DFT results

PBEsol predicts that a Be dopant on a B site in Li₃BS₃ (lithium orthothioborate) (#62) (substitution level 1/4) (remark: doubtful) has a total spin moment m_s of the cell of 0.197 Bohr magnetons and a largest on-site spin moment of 0.035 Bohr magnetons.
r2SCAN gives a Nb dopant on a Ti site in macedonite (lead titanate) ((001)-oriented, in-plane biaxial strain of +2%, 1 of 8 sites doped) (remark: doubtful) a total spin moment m_s of the cell of 0.056 Bohr magnetons and a largest on-site spin moment of 0.005 Bohr magnetons.